Computed values

Q: What does vdW-DF give for a 2D sheet of O1-NiO2 (layer count 1)?
A: The electron affinity is 7.27 eV.